{"formula": "SrLaMo2O8", "sg": "I-4", "xc": "r2SCAN+U", "magnitude of the La quadrupole coupling constant [MHz]": 23.1, "position of the highest-frequency peak in the lanthanum NQR spectrum [MHz]": 4.95}